Computed values

hydroxylated α-cristobalite SiO2(101) (single silanols, 4.9 OH/nm²), band of the C-H stretch of CH2 bonded to C and N (the higher in wavenumber of 2 such; 7 modes per cell) at the reacting site after the step O-H* + Hf(NEt2)4 → O-Hf(NEt2)3* + HNEt2, A_cell = 1.6 nm²; r2SCAN+rVV10 (remark: such values missed their lab check in r2SCAN+rVV10; the product may have lower forms); intensity-weighted average harmonic wavenumber 2976 1/cm; Morse-corrected vibrational frequency 2842 1/cm; ν̃_harm with H replaced by ²H 2179 1/cm
hydroxyl-terminated monoclinic HfO2(-111) with 2.3 terminal and 2.3 bridged OH per nm², band of the bend of OH bonded to Mo (mixed with the Hf-O stretch of O bonded to Hf and Mo; one mode per cell) at the reacting site after the step O-MoO2Cl* + H2O → O-MoO2(OH)* + HCl (earlier: MoO2Cl2 binds at O-H and loses Cl as HCl), A_cell = 1.3 nm²; rev-vdW-DF2 (remark: such values missed their lab check in r2SCAN+rVV10; the product may have lower forms); harmonic frequency ω 553 1/cm
p(2×2) buckled-dimer reconstruction of clean Ge(100), band of the Ge-N stretch of N bonded to two C and Ge (the higher in wavenumber of 2 such; one mode per cell) at the reacting site after the step Hf(NEtMe)4 → Hf(NEtMe)3* + NEtMe*, A_cell = 1.3 nm²; r2SCAN+rVV10 (remark: the product may have lower forms); harmonic frequency ω 557 1/cm; ν̃_harm with H replaced by ²H 488 1/cm
bare Mo(110), band of the umbrella of CH3 bonded to N (2 modes per cell) at the reacting site before the step NMe2* → MeN=CH2* + H* (earlier: NMe2 is adsorbed alone), 1.1 nm² cell; GGA-PBEsol (remark: such values missed their lab check in r2SCAN+rVV10); intensity-weighted average harmonic wavenumber 1382 1/cm
4H-SiC [P6_3mc], complex formed by a substitutional beryllium impurity at the silicon site and fluorine in an interstitial position, 4H polytype, charge -1, C1 symmetry, local vibrational mode: the 2nd highest of 5; RPBE at r2SCAN's lattice (remark: may lie within the host's longitudinal optical band); harmonic frequency ω 975 1/cm
zinc blende AlAs [F-43m], complex formed by a substitutional carbon impurity at the arsenic site and hydrogen in an interstitial position, charge 0, C3v symmetry, local vibrational mode: the 2nd highest of 9, 2-fold degenerate; RPBE at r2SCAN's lattice; harmonic vibrational frequency (64-site supercell, single k-point) 692 1/cm
amorphous InGaZnO4 surface with 6.9 OH groups per nm², band of the W-F stretch of F bonded to W (mixed with the W-O stretch of OH bonded to Ga and W; skeletal bend at W bonded to five F and two O; the 3rd highest in wavenumber of 3 such; one mode per cell) at the reacting site before the step O-WF5* + H2O → O-WF4(OH)* + HF (earlier: WF6 binds at O-H and loses F as HF), A_cell = 1.2 nm²; r2SCAN+rVV10 (remark: such values missed their lab check in r2SCAN+rVV10; one small patch, and a learned potential made the glass); harmonic frequency ω 488 1/cm
AlN(10-10) with NH2 and H coadsorbed one per site on all first-layer Al and N atoms respectively, band of the bend of NH bonded to three Al (the 4th highest in wavenumber of 4 such; 2 modes per cell) at the reacting site before the step N-H* + N-Hf(NH2)3* → (N)2Hf(NH2)2* + NH3 (earlier: HfCl4 binds at N-H and loses Cl as HCl, then NH3 replaces the grafted group's Cl with NH2, releasing HCl (three times)), A_cell = 0.9 nm²; rev-vdW-DF2; intensity-weighted average harmonic wavenumber 872 1/cm
bare Ir(111), band of the Si-H stretch of SiH2 bonded to three Ir (the higher in wavenumber of 2 such; one mode per cell) at the reacting site before the step SiH3* → SiH2* + H* (earlier: SiH4 dissociates at its bond to H), 1.0 nm² cell; r2SCAN+rVV10 (remark: such values missed their lab check in r2SCAN+rVV10; one H had left the Si atom beforehand, which the equation doesn't show); harmonic frequency ω 2170 1/cm; Morse-corrected vibrational frequency 2090 1/cm; ν̃_harm with H replaced by ²H 1562 1/cm
bare Ru(0001), band of the symmetric Ru-F stretch of F bonded to three Ru (one mode per cell) at the reacting site before the step WF5* → WF4* + F* (earlier: WF6 dissociates at its bond to F), 1.0 nm² cell; r2SCAN+rVV10 (remark: such values missed their lab check in r2SCAN+rVV10); harmonic frequency ω 384 1/cm
surface-hydroxylated α-Al2O3(0001) with bridge-bonded OH at an areal density of 15.3 nm⁻², band of the skeletal bend at CH bonded to two C and Ru (mixed with the antisymmetric Ru-C stretch of CH bonded to two C and Ru; 2 modes per cell) at the reacting site after the step O-H* + RuCp2 → O-Ru(C5H5)* + CpH, A_cell = 1.4 nm²; rev-vdW-DF2 (remark: such values missed their lab check in r2SCAN+rVV10; the product may have lower forms); intensity-weighted average harmonic wavenumber 557 1/cm
NH2/NH-terminated β-Si3N4(10-10) (4.5 NH2 nm⁻², 4.5 NH nm⁻²), band of the wag of NH2 bonded to Si (one mode per cell) at the reacting site after the step N-H* + SiMe3(NMe2) → N-SiMe3* + HNMe2, A_cell = 1.3 nm²; GGA-PBEsol (remark: such values missed their lab check in r2SCAN+rVV10; the product may have lower forms; less sure, as it couples to atoms that were held); harmonic frequency ω 714 1/cm